First-principles data

With r2SCAN+rVV10//rev-vdW-DF2, we obtain for the reaction Ti(CH3)Cl3* + H* → Ti(CH3)Cl2* + HCl* on Al-terminated γ-TiAl(110) precovered with 8.8 H per nm² (lateral cell area: 1.37 nm²) (remark: the same calculation in rev-vdW-DF2 missed its lab check on clean surfaces' barriers; the energy of spin polarization is rev-vdW-DF2's; only an estimate, as no saddle converged; the slab's lower magnetic state isn't used) an E_act vs. separately adsorbed reactants of 2.39 eV and a transition-state energy relative to that on the clean surface, both referenced to the gas phase of 0.39 eV.

Calculations on an In atom (neighbours O at 2.14, 2.16, 2.19, 2.24, 2.29 and 2.56 Å; nearest metal Ga at 2.91 Å) in amorphous indium gallium zinc oxide with an atomic ratio of In:Ga:Zn = 2:3:1 (defect-free, melt-quenched sample 5) with LAK ΔSCF on r2SCAN geometries (remark: not checked against measurements; a learned potential made the glass) yield a core-electron binding energy shift ΔCEBE of In 3d from the In mean in the defect-free film of 0.11 eV.

Calculations on an O atom (of a hydroxyl; neighbours In at 2.28 Å (which has 6 O), In at 2.29 Å (6 O), In at 2.45 Å (6 O); H at 0.996 Å; 1.0 Å from the defect) at interstitial H (charge -1; as a hydroxyl; nearest metals In at 2.6 Å, In at 2.8 Å, In at 2.8 Å, In at 2.8 Å and In at 2.8 Å) in non-crystalline In-Zn oxide of metal composition In:Zn = 5:1 with r²SCAN (remark: such values missed their lab check; a learned potential made the glass; it may ionize in a larger cell; metals trap two of the electrons, and in HSE06 such forms are almost never as stable as charge +1; includes a lasting rearrangement of the glass) yield a ¹⁷O NMR quadrupolar coupling parameter C_Q of -3.28 MHz and an EFG asymmetry parameter η of 0.46.

With PBEsol on rescaled r2SCAN geometries, we obtain for the Ti-F pair (Ti on Mo's site and F off-centre on a vacant Mo site) in cubic Mo [Im-3m] (cell with 108 lattice sites, actual separation 3.79 Å, nominal site separation 4.46 Å, 2 bridging host atoms, F 5-fold coordinated to Mo) (remark: the same calculation in r2SCAN missed its lab check on indium's pairs in Cu and Ag; may include binding to the vacancy beside F) a binding energy of the complex (positive if association is favoured) of -0.011 eV.